hydroxylated α-Al2O3(0001) surface with 15.3 bridging OH groups per nm², surface Al atom (bonded to 5 O; 1.3 Å below the adsorbate-free surface's top heavy atom) beside the adsorbed product of the step OH* + CF3COOH → O2CCF3* + H2O, coverage 0.73 per nm² by r²SCAN+rVV10 (remark: the product may have lower forms) => shortest bond length Al-O 1.83 Å, longest bond length Al-O 1.89 Å